Relaxed structures from a DFT study of these cases:
- an O vacancy with added 2 H near the interface of amorphous HfO2 on amorphous Al2O3
- an O vacancy near the interface of amorphous HfO2 on amorphous Al2O3

They can include metastable forms and reference structures, such as a clean host or a free molecule. Learned potentials proposed many of the starting structures, and made any amorphous part.

A periodic cell (Al52H2Hf40O157, charge +4), relaxed in r2SCAN:
251
Lattice="11 0 0 0 11 0 0 0 23.3476" pbc="T T T"
Al 3.327 7.146 0.023
O 0.766 4.479 0.132
Hf 0.081 6.518 0.229
Hf 1.22 9.451 0.319
Hf 4.699 2.238 0.436
O 9.683 3.071 0.508
O 3.784 5.433 0.535
O 2.459 0.116 0.582
O 7.126 7.226 0.632
Hf 8.185 1.83 0.807
Hf 4.524 9.977 1.023
O 10.098 8.207 1.137
Hf 8.098 8.903 1.069
O 1.806 7.582 1.176
O 4.425 7.818 1.348
O 8.603 10.963 1.473
O 7.512 4.941 1.555
O 0.964 1.869 1.659
Hf 5.415 5.767 1.781
O 6.344 9.781 1.781
O 5.094 3.708 1.935
O 4.457 1.079 2.022
O 10.222 5.615 2.011
Hf 0.067 3.699 2.092
O 0.949 9.805 2.358
Hf 2.329 0.652 2.736
O 7.118 1.769 2.672
O 1.738 4.348 2.83
O 3.52 9.885 2.832
Hf 2.945 7.951 3.066
Hf 10.724 8.26 3.118
O 8.477 9.007 3.145
Hf 8.486 5.249 3.277
Hf 7.412 10.861 3.303
O 4.007 6.279 3.355
O 9.566 3.46 3.525
O 6.647 6.442 3.464
Hf 5.267 2.566 3.64
O 1.254 7.09 3.601
O 3.423 1.811 4.074
O 9.447 6.946 4.163
O 7.108 4.003 4.345
O 1.214 0.804 4.411
Hf 2.575 5.073 4.392
O 8.929 0.515 4.499
O 4.498 4.186 4.513
Hf 7.468 7.947 4.683
O 6.347 9.75 4.679
Hf 8.375 2.49 5.01
O 10.805 9.093 4.951
O 6.424 1.607 5.222
O 3.136 8.208 5.254
Hf 10.727 0.05 5.439
O 1.818 3.492 5.431
Hf 5.764 5.553 5.411
O 7.79 6.107 5.739
O 1.307 6.046 5.838
O 5.727 7.569 5.778
O 4.138 0.251 6.021
Hf 2.568 1.603 6.001
Hf 4.679 9.329 5.975
O 10.253 2.016 6.14
Hf 10.36 7.217 6.114
O 10.05 5.147 6.203
O 8.577 8.642 6.194
O 3.879 5.616 6.515
O 4.235 2.766 6.749
O 1.377 0.009 6.819
O 8.162 3.171 6.903
Hf 0.729 4.235 6.925
Hf 2.606 7.147 7.068
Hf 5.607 1.305 7.193
O 6.28 4.991 7.336
O 0.814 8.177 7.295
O 9.861 10.625 7.413
Hf 8.345 5.118 7.451
Hf 7.895 9.846 7.591
O 5.849 10.122 7.596
O 7.672 0.839 7.651
O 1.629 2.509 7.77
O 3.666 8.747 7.847
O 9.438 6.973 7.939
Hf 9.432 1.773 8.012
Hf 4.595 4.228 8.099
O 10.207 3.796 8.328
O 1.694 5.491 8.265
Hf 0.627 9.928 8.329
O 3.844 0.882 8.562
O 5.852 2.711 8.823
O 10.998 0.829 9.341
O 4.202 5.922 9.347
O 8.349 9.271 9.41
Hf 4.272 10.086 9.391
Hf 2.186 1.71 9.544
O 3.358 3.482 9.61
O 8.381 5.387 9.591
O 2.088 10.393 9.698
Hf 9.366 7.41 9.917
O 10.987 8.649 9.927
O 8.965 2.272 9.995
O 5.754 8.58 9.976
Hf 2.353 5.271 10.126
Hf 9.786 4.11 10.205
O 5.876 0.15 10.296
O 2.273 7.306 10.344
O 0.97 3.773 10.458
Hf 5.39 2.246 10.768
Hf 4.412 7.344 10.778
O 10.49 6.011 10.981
Hf 7.144 9.788 11.008
Hf 10.227 0.876 11.25
O 3.617 1.398 11.166
O 3.642 9.197 11.23
Hf 1.549 8.997 11.349
O 1.203 1.502 11.63
O 5.194 3.987 11.569
O 8.274 7.869 11.601
O 8.325 0.282 11.723
O 10.208 3.044 12.07
O 3.408 5.889 12.145
O 5.831 6.736 12.147
O 10.942 10.154 12.067
Al 1.048 3.251 12.173
O 6.47 1.944 12.581
Al 10.942 6.187 12.643
Al 2.75 1.17 12.704
Al 5.126 5.225 12.743
H 9.579 3.083 12.877
O 1.094 7.499 12.876
Al 7.134 7.592 12.905
O 0.953 4.828 13.037
O 6.676 9.322 12.986
Al 8.049 1.282 13.235
O 2.096 10.437 13.202
O 2.322 2.857 13.376
O 4.234 0.625 13.648
O 9.873 0.887 13.567
O 9.37 5.954 13.599
Al 2.587 6.666 13.586
Al 0.317 10.695 13.84
O 6.571 4.63 13.875
O 8.717 2.907 13.998
O 3.524 8.152 13.998
Al 5.603 1.598 14.097
Al 8.246 4.565 14.242
Al 3.566 10.004 14.259
O 4.519 5.753 14.436
H 9.588 6.464 14.44
O 7.034 0.595 14.58
Al 1.634 4.065 14.684
O 6.823 7.321 14.688
Al 6.757 9.867 14.687
O 0.864 1.168 14.922
Al 10.29 2.108 14.914
Al 4.876 7.537 15.027
O 2.051 5.82 15.092
O 10.732 9.669 15.156
O 10.875 3.81 15.27
Al 5.478 4.543 15.302
O 5.152 9.458 15.298
O 5.266 2.77 15.424
O 8.134 9.294 15.636
O 3.064 10.77 15.781
O 8.425 5.083 15.895
O 2.433 3.164 16.004
O 9.89 7.101 15.978
Al 8.113 7.53 15.995
Al 2.211 1.309 16.056
O 9.552 1.271 16.262
Al 0.042 8.467 16.43
Al 9.298 10.461 16.375
Al 10.245 5.076 16.464
O 4.313 7.259 16.663
Al 2.276 6.25 16.837
O 5.885 4.907 16.977
Al 4.31 10.277 17.041
O 1.6 7.923 17.107
Al 5.514 2.318 17.215
O 0.676 5.547 17.339
O 5.344 0.646 17.377
O 7.234 2.835 17.417
Al 7.649 4.635 17.454
O 7.335 7.166 17.517
Al 8.518 1.665 17.621
O 10.338 9.672 17.593
O 8.046 10.983 17.664
O 2.526 1.512 17.752
Al 2.565 3.343 17.808
O 3.181 5.147 17.911
Al 5.572 7.581 17.858
O 9.58 4.329 17.961
O 5.507 9.293 18.026
O 2.936 10.043 18.209
O 4.416 3.133 18.419
Al 4.882 4.942 18.519
Al 2.091 8.63 18.684
Al 6.839 10.256 18.701
O 1.154 3.525 18.911
Al 0.17 5.043 19.048
O 9.166 2.047 19.177
O 7.652 5.132 19.156
O 5.309 6.548 19.214
Al 10.678 10.356 19.224
Al 2.674 0.48 19.273
Al 8.019 6.977 19.33
O 0.839 0.621 19.517
O 9.747 6.867 19.483
O 7.639 8.849 19.506
Al 8.844 3.824 19.657
O 0.661 8.972 19.66
O 3.065 7.904 19.932
O 1.139 6.252 19.952
O 6.707 0.427 20.104
Al 0.973 2.292 20.181
O 2.73 1.983 20.283
O 5.361 4.402 20.293
Al 3.968 3.179 20.437
O 9.45 10.753 20.395
Al 0.015 7.543 20.459
O 3.776 10.636 20.541
Al 8.278 1.253 20.559
O 10.309 4.228 20.554
Al 2.703 6.299 20.791
O 7.858 3.026 20.907
Al 5.731 6.075 21.015
O 7.277 6.978 21.048
O 2.987 4.517 21.131
Al 3.982 8.88 21.139
Al 7.256 8.728 21.223
Al 5.287 0.281 21.267
O 5.067 2.215 21.45
O 5.666 9.367 21.522
Al 6.388 3.466 21.668
O 4.327 6.956 21.726
O 0.477 2.381 21.901
Al 9.582 10.611 22.14
O 0.106 8.075 22.167
O 8.515 0.992 22.329
Al 10.405 3.846 22.346
O 6.387 5.08 22.441
O 1.953 6.326 22.438
O 8.419 9.292 22.437
O 9.473 5.534 22.708
O 3.13 8.955 22.78
Al 2.524 4.536 22.912
O 0.132 10.937 22.877
O 5.178 0.346 23.049
O 2.831 2.762 23.235
Al 1.354 1.503 23.266
O 6.628 2.689 23.314
Al 7.805 5.725 23.297

A periodic cell (Al52H2Hf40O157, charge +4), relaxed in r2SCAN:
251
Lattice="11 0 0 0 11 0 0 0 23.3476" pbc="T T T"
Al 3.339 7.156 0.02
O 0.777 4.49 0.131
Hf 0.096 6.529 0.224
Hf 1.23 9.46 0.31
Hf 4.715 2.264 0.43
O 9.694 3.092 0.506
O 3.794 5.447 0.541
O 2.47 0.128 0.578
O 7.13 7.239 0.635
Hf 8.197 1.846 0.795
Hf 4.535 9.995 1.008
O 10.108 8.219 1.136
Hf 8.11 8.917 1.057
O 1.816 7.595 1.185
O 4.436 7.827 1.35
O 7.538 4.965 1.548
O 8.611 10.977 1.463
O 0.971 1.881 1.656
Hf 5.449 5.792 1.756
O 6.351 9.792 1.772
O 5.116 3.735 1.93
O 4.462 1.109 2.019
O 10.25 5.641 2.018
Hf 0.076 3.712 2.085
O 0.968 9.812 2.357
Hf 2.331 0.658 2.73
O 7.131 1.788 2.669
O 1.755 4.351 2.823
O 3.541 9.903 2.824
Hf 2.981 7.967 3.057
Hf 10.763 8.247 3.103
O 8.486 9.026 3.136
Hf 8.497 5.275 3.276
Hf 7.421 10.876 3.281
O 4.051 6.303 3.389
O 6.663 6.478 3.441
O 9.573 3.484 3.522
Hf 5.264 2.584 3.625
O 1.304 7.079 3.607
O 3.43 1.801 4.082
O 9.468 6.969 4.158
O 7.106 4.028 4.324
O 1.198 0.828 4.395
Hf 2.562 5.108 4.382
O 8.922 0.535 4.5
O 4.478 4.187 4.513
Hf 7.479 7.986 4.677
O 6.344 9.793 4.676
O 10.829 9.101 4.93
Hf 8.382 2.512 4.996
O 6.41 1.649 5.219
Hf 5.752 5.592 5.34
O 3.144 8.255 5.256
Hf 10.721 0.06 5.429
O 1.801 3.529 5.436
O 7.792 6.13 5.698
O 5.735 7.605 5.766
O 1.291 6.079 5.853
Hf 2.541 1.636 5.985
Hf 4.697 9.362 5.989
O 4.106 0.279 6.101
O 10.259 2.034 6.13
Hf 10.364 7.237 6.099
O 10.055 5.163 6.214
O 8.585 8.69 6.179
O 3.874 5.671 6.48
O 1.375 0.038 6.811
O 4.188 2.786 6.751
O 8.175 3.2 6.888
Hf 0.74 4.263 6.949
Hf 2.601 7.206 7.038
Hf 5.606 1.353 7.159
O 6.252 5.026 7.271
O 0.809 8.207 7.299
Hf 8.322 5.144 7.422
O 9.871 10.663 7.414
O 7.672 0.875 7.631
Hf 7.902 9.884 7.596
O 5.854 10.154 7.618
O 1.651 2.527 7.802
O 9.412 7.001 7.895
O 3.67 8.772 7.854
Hf 9.436 1.799 8.007
Hf 4.558 4.309 8.035
O 10.231 3.805 8.345
O 1.801 5.478 8.267
Hf 0.634 9.967 8.333
O 5.88 2.802 8.716
O 3.974 0.994 8.757
O 0 0.856 9.37
O 4.261 5.916 9.432
O 8.383 9.346 9.41
Hf 4.282 10.088 9.421
O 8.367 5.394 9.546
Hf 2.092 1.725 9.616
O 3.46 3.467 9.671
O 2.104 10.447 9.677
Hf 9.418 7.428 9.867
O 0.035 8.669 9.913
O 8.954 2.275 9.985
O 5.754 8.598 10.009
Hf 9.748 4.137 10.207
Hf 2.38 5.279 10.169
O 5.85 0.177 10.409
O 2.305 7.289 10.418
Hf 5.144 2.185 10.486
O 1.012 3.74 10.476
O 10.512 6.019 10.932
Hf 4.457 7.344 10.864
Hf 7.176 9.745 11.062
O 3.462 1.393 11.223
O 3.633 9.209 11.236
Hf 10.165 0.893 11.284
Hf 1.528 8.993 11.385
O 8.297 7.866 11.462
O 1.095 1.523 11.736
O 5.344 3.789 11.67
O 8.263 0.321 11.807
O 10.132 3.088 12.076
O 10.902 10.156 12.064
Al 0.97 3.308 12.219
O 3.412 5.788 12.157
O 5.909 6.618 12.153
H 6.234 2.944 12.491
Al 10.694 6.226 12.684
Al 2.664 1.198 12.784
O 6.468 1.998 12.806
Al 5.129 5.14 12.766
H 9.525 3.117 12.906
Al 7.386 7.315 12.898
O 0.975 7.499 12.852
O 6.827 9.126 12.974
O 0.817 4.903 13.071
O 2.063 10.402 13.218
O 8.955 6.008 13.298
Al 8.08 1.254 13.37
O 2.277 2.94 13.388
Al 2.455 6.622 13.531
O 9.883 0.897 13.601
O 4.181 0.611 13.66
O 6.538 4.505 13.93
O 3.485 8.074 13.927
Al 0.299 10.68 13.853
O 8.725 2.921 14.071
Al 8.236 4.626 14.218
Al 5.567 1.444 14.266
Al 3.553 9.948 14.252
O 4.518 5.655 14.448
O 7.016 0.419 14.581
Al 1.609 4.092 14.726
O 6.797 7.276 14.707
Al 6.804 9.638 14.669
O 0.9 1.176 14.91
Al 10.311 2.132 14.949
Al 4.862 7.445 14.961
O 2.054 5.826 15.092
O 5.13 9.391 15.215
O 10.743 9.657 15.174
O 10.87 3.838 15.304
Al 5.453 4.452 15.342
O 5.248 2.664 15.533
O 8.178 9.171 15.675
O 3.093 10.759 15.789
O 8.421 5.196 15.876
O 2.437 3.161 16.014
Al 8.187 7.35 15.958
Al 2.23 1.304 16.071
O 9.982 7.074 16.108
O 9.579 1.238 16.261
Al 9.287 10.411 16.387
Al 10.287 5.202 16.458
Al 0.068 8.462 16.465
O 4.283 7.198 16.62
Al 2.362 6.267 16.836
O 5.89 4.873 16.995
O 1.637 7.926 17.127
Al 4.303 10.251 17.059
Al 5.556 2.275 17.314
O 0.767 5.517 17.348
O 7.274 2.84 17.425
O 5.393 0.585 17.494
Al 7.674 4.682 17.452
O 7.354 7.095 17.507
Al 8.555 1.659 17.615
O 10.368 9.689 17.609
O 8.047 10.985 17.649
O 2.577 1.51 17.762
Al 2.583 3.348 17.812
Al 5.586 7.519 17.794
O 9.601 4.397 17.947
O 3.224 5.122 17.93
O 5.501 9.229 17.951
O 2.941 10.045 18.229
O 4.446 3.107 18.478
Al 4.916 4.922 18.547
Al 6.773 10.288 18.638
Al 2.099 8.63 18.702
O 1.178 3.503 18.922
Al 0.213 5.024 19.029
O 9.196 2.06 19.17
O 7.655 5.13 19.173
O 5.32 6.549 19.202
Al 10.695 10.359 19.23
Al 2.691 0.482 19.29
Al 8.006 7.003 19.316
O 0.858 0.624 19.522
O 9.725 6.931 19.509
O 7.584 8.876 19.471
Al 8.86 3.841 19.645
O 0.682 8.983 19.685
O 3.078 7.904 19.944
O 1.134 6.256 19.962
O 6.712 0.435 20.097
Al 0.985 2.284 20.194
O 2.739 1.973 20.319
O 5.368 4.417 20.32
Al 3.973 3.179 20.449
O 9.46 10.761 20.392
Al 8.287 1.259 20.543
O 10.326 4.237 20.546
Al 0.014 7.554 20.465
O 3.803 10.636 20.544
Al 2.707 6.302 20.788
O 7.872 3.032 20.897
Al 5.746 6.096 21.012
O 7.282 7.007 21.048
O 2.99 4.523 21.135
Al 4.002 8.88 21.144
Al 7.262 8.762 21.195
Al 5.307 0.292 21.273
O 5.083 2.228 21.461
O 5.677 9.382 21.56
Al 6.406 3.485 21.662
O 4.342 6.968 21.733
O 0.482 2.389 21.908
Al 9.592 10.625 22.135
O 0.129 8.091 22.177
O 8.523 1.006 22.321
Al 10.417 3.859 22.336
O 6.402 5.1 22.446
O 1.967 6.337 22.443
O 8.431 9.303 22.427
O 9.491 5.552 22.704
O 3.142 8.965 22.784
Al 2.536 4.548 22.916
O 0.14 10.949 22.879
O 5.198 0.373 23.056
O 2.842 2.777 23.241
Al 1.367 1.515 23.265
O 6.646 2.715 23.313
Al 7.824 5.75 23.283

A periodic cell (Al52H2Hf40O157, charge +4), relaxed in r2SCAN:
251
Lattice="11 0 0 0 11 0 0 0 23.3476" pbc="T T T"
Al 3.34 7.151 0.017
O 0.778 4.488 0.134
Hf 0.1 6.527 0.218
Hf 1.222 9.449 0.33
Hf 4.721 2.271 0.429
O 9.697 3.091 0.505
O 3.796 5.445 0.545
O 2.467 0.118 0.596
O 7.131 7.242 0.635
Hf 8.206 1.84 0.794
Hf 4.536 9.996 1
Hf 8.124 8.912 1.062
O 1.821 7.578 1.188
O 10.13 8.227 1.151
O 4.436 7.824 1.352
O 7.544 4.975 1.545
O 8.61 10.968 1.47
O 0.968 1.875 1.66
Hf 5.453 5.798 1.752
O 6.352 9.786 1.771
O 5.128 3.743 1.928
O 4.474 1.119 2.024
O 10.265 5.667 2.039
Hf 0.084 3.712 2.082
O 0.999 9.761 2.394
Hf 2.333 0.652 2.737
O 7.155 1.79 2.688
O 1.759 4.334 2.835
O 3.567 9.908 2.832
Hf 2.993 7.974 3.051
Hf 10.78 8.174 3.127
O 8.475 9.002 3.149
Hf 8.491 5.271 3.276
Hf 7.407 10.863 3.276
O 4.07 6.317 3.413
O 6.675 6.49 3.447
O 9.568 3.482 3.51
Hf 5.255 2.592 3.623
O 1.345 7.024 3.612
O 3.412 1.812 4.079
O 9.47 6.948 4.205
O 7.092 4.027 4.31
O 1.183 0.827 4.387
Hf 2.529 5.139 4.392
O 8.915 0.504 4.494
O 4.451 4.188 4.509
Hf 7.481 7.982 4.701
O 6.376 9.796 4.722
O 10.819 9.06 4.946
Hf 8.373 2.486 4.957
O 6.391 1.648 5.208
Hf 5.715 5.602 5.313
O 3.119 8.275 5.263
Hf 10.713 0.035 5.415
O 1.77 3.562 5.459
O 7.771 6.107 5.714
O 5.718 7.611 5.755
O 1.238 6.11 5.887
Hf 2.521 1.657 5.975
Hf 4.678 9.372 5.997
O 4.09 0.289 6.098
O 10.241 2.015 6.108
O 10.029 5.157 6.244
Hf 10.31 7.219 6.174
O 8.579 8.614 6.27
O 3.833 5.699 6.453
O 4.163 2.794 6.735
O 1.378 0.043 6.792
O 8.154 3.174 6.85
Hf 0.729 4.276 6.997
Hf 2.561 7.231 7.045
Hf 5.591 1.372 7.157
O 6.197 5.029 7.253
Hf 8.266 5.084 7.395
O 0.744 8.209 7.362
O 9.866 10.662 7.404
O 7.658 0.88 7.618
Hf 7.878 9.9 7.609
O 5.836 10.164 7.625
O 1.639 2.537 7.814
O 3.645 8.794 7.851
Hf 9.434 1.79 7.995
Hf 4.495 4.326 8.012
O 9.351 6.847 8.055
O 1.845 5.478 8.28
Hf 0.657 10.035 8.341
O 10.178 3.824 8.375
O 5.869 2.841 8.691
O 3.993 1.018 8.756
O 0.004 0.88 9.364
O 4.285 5.937 9.437
O 8.403 9.409 9.424
Hf 4.301 10.115 9.418
Hf 2.11 1.749 9.649
O 8.05 5.092 9.631
O 3.468 3.486 9.681
O 2.134 10.492 9.683
Hf 9.505 7.592 9.905
O 0.086 8.744 9.942
O 8.912 2.227 9.956
H 7.18 4.912 10.018
O 5.773 8.616 9.999
Hf 2.413 5.292 10.207
Hf 9.778 4.039 10.299
O 5.871 0.2 10.398
O 2.316 7.31 10.444
Hf 5.185 2.218 10.486
O 1.02 3.77 10.46
O 10.373 6.011 10.902
Hf 4.472 7.376 10.869
Hf 7.18 9.782 11.091
O 3.512 1.441 11.242
O 3.663 9.246 11.237
Hf 10.144 0.959 11.317
Hf 1.564 9.047 11.437
O 8.33 7.896 11.476
O 5.472 3.889 11.55
O 1.146 1.519 11.7
O 8.253 0.343 11.832
O 10.136 3.02 12.021
O 3.444 5.784 12.147
O 5.945 6.638 12.126
O 10.923 10.186 12.073
Al 0.92 3.297 12.214
H 6.331 2.976 12.537
Al 5.18 5.154 12.743
Al 10.664 6.227 12.659
Al 2.673 1.226 12.787
O 6.451 2.015 12.784
O 0.952 7.505 12.821
Al 7.412 7.314 12.909
O 0.83 4.937 13.012
O 6.823 9.124 12.972
O 2.081 10.399 13.212
O 8.95 6.006 13.3
Al 8.1 1.308 13.405
O 2.266 2.967 13.368
Al 2.433 6.61 13.5
O 9.881 0.88 13.608
O 4.175 0.629 13.675
O 6.578 4.511 13.888
O 3.479 8.064 13.899
Al 0.3 10.697 13.857
Al 8.295 4.553 14.204
Al 5.574 1.449 14.265
O 8.634 2.838 14.272
Al 3.559 9.951 14.252
O 4.556 5.652 14.428
O 7.004 0.415 14.564
Al 1.613 4.089 14.714
O 6.799 7.287 14.704
Al 6.809 9.637 14.669
O 0.912 1.199 14.869
Al 10.266 2.157 14.916
Al 4.861 7.441 14.942
O 2.071 5.821 15.071
O 5.125 9.386 15.199
O 10.772 9.66 15.18
O 10.866 3.868 15.26
Al 5.505 4.46 15.318
O 5.269 2.679 15.523
O 8.196 9.171 15.663
O 3.083 10.751 15.789
O 8.428 5.214 15.861
Al 8.198 7.338 15.947
O 2.431 3.158 16.007
Al 2.216 1.302 16.061
O 9.999 7.077 16.103
O 9.657 1.223 16.29
Al 10.297 5.211 16.44
Al 9.312 10.409 16.382
Al 0.083 8.459 16.464
O 4.287 7.191 16.606
Al 2.381 6.264 16.82
O 5.91 4.874 16.983
O 1.651 7.92 17.127
Al 4.3 10.258 17.056
Al 5.577 2.28 17.302
O 0.784 5.51 17.331
O 7.295 2.838 17.428
Al 7.695 4.678 17.437
O 5.398 0.59 17.485
O 7.362 7.107 17.5
Al 8.586 1.66 17.601
O 10.375 9.672 17.615
O 8.056 10.989 17.637
O 2.579 1.506 17.754
Al 2.594 3.345 17.8
Al 5.593 7.521 17.778
O 9.619 4.4 17.937
O 3.237 5.12 17.922
O 5.505 9.232 17.934
O 2.948 10.043 18.232
O 4.459 3.105 18.47
Al 4.931 4.921 18.532
Al 6.778 10.294 18.623
Al 2.106 8.625 18.701
O 1.194 3.502 18.919
Al 0.227 5.018 19.011
O 9.204 2.061 19.17
O 7.668 5.132 19.161
O 5.33 6.551 19.192
Al 10.703 10.355 19.227
Al 2.696 0.482 19.285
Al 8.006 7.008 19.307
O 0.864 0.623 19.524
O 9.722 6.947 19.514
O 7.574 8.88 19.472
Al 8.868 3.841 19.638
O 0.695 8.984 19.692
O 3.085 7.9 19.945
O 1.136 6.254 19.954
O 6.716 0.435 20.096
Al 0.994 2.284 20.191
O 2.75 1.973 20.315
O 5.379 4.418 20.311
Al 3.985 3.18 20.436
O 9.467 10.758 20.39
Al 8.294 1.259 20.538
O 10.336 4.237 20.542
Al 0.019 7.554 20.462
O 3.808 10.635 20.546
Al 2.709 6.298 20.782
O 7.885 3.035 20.901
Al 5.747 6.097 21.004
O 7.285 7.005 21.05
O 3 4.52 21.135
Al 4.003 8.881 21.146
Al 7.263 8.762 21.196
Al 5.312 0.293 21.272
O 5.089 2.233 21.462
O 5.678 9.382 21.577
Al 6.414 3.486 21.659
O 4.346 6.966 21.735
O 0.488 2.385 21.909
Al 9.598 10.619 22.132
O 0.131 8.087 22.181
O 8.529 1 22.321
Al 10.419 3.854 22.329
O 6.398 5.099 22.447
O 1.968 6.331 22.438
O 8.438 9.297 22.43
O 9.493 5.549 22.709
O 3.137 8.962 22.79
Al 2.539 4.543 22.913
O 0.14 10.942 22.893
O 5.195 0.379 23.057
O 2.842 2.772 23.247
Al 1.367 1.508 23.268
O 6.657 2.713 23.316
Al 7.822 5.756 23.273
